1. the gas-phase dissociative ionization e⁻ + Ni(CO)3 → Ni(CO)2⁺ + CO + 2 e⁻: CCSD(T)//ωB97X-D3(BJ) (remark: not checked against measurements; a large triples correction) thermodynamic threshold (T = 0 K) 9.31 eV
2. gas-phase ion-pair formation e⁻ + SiF(NMe2)3 → Si(NMe2)3⁺ + F⁻ + e⁻: PBE0-D3(BJ)//ωB97X-D3(BJ) (remark: not checked against measurements) thermodynamic threshold (T = 0 K) 8.51 eV
3. gas-phase dissociative electron attachment e⁻ + InMe2(OH) → InMe2 + OH⁻: CCSD(T)//ωB97X-D3(BJ) (remark: not checked against measurements) thermodynamic threshold (T = 0 K) 2.27 eV
4. gas-phase dissociative electron attachment e⁻ + GeH3(NEtMe) → GeH2(NEtMe) + H⁻: B2GP-PLYP-D3(BJ)//ωB97X-D3(BJ) (remark: not checked against measurements) thermodynamic threshold (T = 0 K) 2.77 eV
5. gas-phase dissociative ionization e⁻ + SbEtCl2 → SbEtCl⁺ + Cl + 2 e⁻: B2GP-PLYP-D3(BJ)//ωB97X-D3(BJ) (remark: not checked against measurements) thermodynamic threshold (T = 0 K) 11.25 eV
6. gas-phase dissociative electron attachment e⁻ + AlMe(OMe)2 → Al(OMe)2 + CH3⁻: ωB97M-V//ωB97X-D3(BJ) (remark: not checked against measurements) thermodynamic threshold (T = 0 K) 3.67 eV
7. gas-phase dissociative electron attachment e⁻ + Zr(NH2)2(NMe2) → Zr(NH2)2⁻ + NMe2: PBE0-D3(BJ)//ωB97X-D3(BJ) (remark: not checked against measurements) thermodynamic threshold (T = 0 K) 3.50 eV
8. the gas-phase dissociative electron attachment e⁻ + IrFCl3 → IrFCl2 + Cl⁻: CCSD(T)//ωB97X-D3(BJ) (remark: not checked against measurements) thermodynamic threshold (T = 0 K) -1.19 eV